La2Ni2GeSi (P-6m2, #187), Pt(Ni) (next to 3 Ge), 1 in every 8 substituted by HISS -> electronic DOS in a window of about ±0.4 eV centered on the Fermi energy 0.550 states/eV per atom
BaRhCu2 (R3m, #160), neutral Va(Ba), cell size N_atoms = 32 by PBEsol (remark: doubtful: the average over energy may be far from the value at the Fermi level itself, and can even change the other way) -> electronic DOS in a window of about ±0.4 eV centered on the Fermi energy 0.562 states/eV per atom